Calculated properties

Formula  Case  Functional  Remark  Result
reaction Rh(acac)(cod)* → Rh(CH3C(O)CHC(CH2)O)(cod)* + H* on Rh(111) precovered with 5.1 O per nm²  1.57 nm² cell, acac: acetylacetonate, cod: 1,5-cyclooctadiene  rev-vdW-DF2  this method missed its lab check on clean surfaces' barriers  reaction barrier measured from the adsorbed reactant 0.56 eV; difference in gas-referenced transition-state energy between the covered and clean surfaces (covered − clean) 0.92 eV
the reaction H2* → 2 H* on Ir(111) precovered with 1.2 (Cp) per nm²  1.61 nm² cell  r2SCAN+rVV10//rev-vdW-DF2  the same calculation in rev-vdW-DF2 missed its lab check on clean surfaces' barriers; the saddle is mainly another motion than the bond's breaking  reaction barrier measured from the adsorbed reactant 0.11 eV; reverse barrier referenced to the products adsorbed separately 1.18 eV; TS energy vs. gas-phase reactant 0.02 eV